[HSE06 hybrid DFT] m-HfO2, aluminum-zirconium pair (AlHf–ZrHf) (remark: the host may rearrange around Al_Hf–Zr_Hf(+1); the host may rearrange around Al_Hf(+1)): Eb for Fermi level at the host's own trapped hole's level (energy released on pairing) = 0.02 eV